PBEsol on r2SCAN+rVV10 geometries predicts that perovskite-phase SrZrO$_3$ with 1 magnesium and 2 tantalum co-substituted for zirconium in every 8 formula units (lowest-energy configuration found, zero stress, space group P$\bar{1}$, pseudocubic axes with a ≤ b ≤ c) (remark: this method missed its lab check) has a high-frequency dielectric constant along a of 4.62, an ε$_∞$ (E ∥ b) of 4.61 and a high-frequency relative permittivity parallel to the c axis of 4.63.